Computed values

When MgHfSb (space group P4/nmm, #129) is calculated with r2SCAN, the incompressibility is 79 GPa. We ran r2SCAN on LaNiGa2 (space group R-3m, #166) and found that its ε′(633 nm) is -1.2 and its Im(ε) at 633 nm is 12. When Sc10Ge3As3 (space group P-62m, #189) is calculated with r2SCAN, the volume per atom is 19.7 Å3/atom. When Ca3MgO4 (space group Cmmm, #65) is calculated with r2SCAN, the splitting of the top two valence bands is 0.00 eV.